First-principles data

r2SCAN+U predicts that LuNpO<sub>4</sub> (space group P4/mmm) has a magnetisation of 0.32 T. r2SCAN+rVV10 predicts that KLi<sub>2</sub>Bi (space group Pmmn) has a mean electron mass of 0.18 electron masses. r2SCAN+rVV10 gives UHTeI (space group R3m) an energy of formation of -0.91 eV per atom. r2SCAN predicts that SrZn<sub>4</sub>Si<sub>2</sub> (space group Cmmm) has a volume of 17.7 Å³ per atom. r2SCAN gives BaMg2In2 (space group P4/mmm) a mean Bader basin volume (Ba) of 30.7 Å³, a mean Bader basin volume (Mg) of 12.3 Å³ and a mean Bader basin volume (In) of 48.0 Å³. HSE06 gives Rb<sub>7</sub>H<sub>5</sub>S (space group Cmcm) a calculated band gap of 3.40 eV. r2SCAN+rVV10 gives Sn<sub>5</sub>BiSb<sub>4</sub> (space group I4/mmm) an electrons per atom (filled shells, Bi 6p) of 3.2, a band centre from the Fermi level (filled shells, Bi 6p) of -2.93 eV, an electrons per atom (filled shells, Sb 5s) of 1.7, a band centre from the Fermi level (filled shells, Sb 5s) of -9.12 eV, an electrons per atom (filled shells, Sb 5p) of 3.3 and a band centre from the Fermi level (filled shells, Sb 5p) of -2.87 eV. r2SCAN predicts that Tm<sub>3</sub>Mg<sub>2</sub>Al<sub>2</sub> (space group Cmmm) has a field gradient Vzz (Mg) of 0.18 ×10²¹ V/m², a field gradient's asymmetry (Mg) of 0.92, a quadrupole coupling size (Mg) of 0.854 MHz, a highest NQR line (Mg) of 0.229 MHz, a field gradient Vzz (Al) of 2.09 ×10²¹ V/m² and a field gradient's asymmetry (Al) of 0.20. HSE06 predicts that C<sub>12</sub>H<sub>20</sub>CuN<sub>12</sub>Na<sub>2</sub>O<sub>18</sub> (space group P-1) has a calculated band gap of 4.53 eV. r2SCAN predicts that CdAsP (space group I2<sub>1</sub>2<sub>1</sub>2<sub>1</sub>) has an energy above hull of 30 meV/atom, a cohesive energy of 2.59 eV/atom and a density of 5.06 g/cm³. r2SCAN+rVV10 predicts that C<sub>6</sub>H<sub>22</sub>Cl<sub>4</sub>N<sub>2</sub>Sn (space group P-1) has an electrons per atom (filled shells, N 2p) of 3.5, a band centre from the valence band top (filled shells, N 2p) of -6.94 eV, an electrons per atom (filled shells, H 1s) of 0.7, a band centre from the valence band top (filled shells, H 1s) of -5.50 eV, an electrons per atom (filled shells, Sn 5s) of 1.1 and a band centre from the valence band top (filled shells, Sn 5s) of -6.19 eV. r2SCAN predicts that Ti<sub>6</sub>ON<sub>2</sub> (space group P-31m) has an interband ε2 (0.5 eV) of 17, an interband ε2 (0.75 eV) of 31, an interband ε2 (1 eV) of 30, an interband ε2 (1.25 eV) of 23, an interband ε2 (1.5 eV) of 22 and an interband ε2 (2 eV) of 21.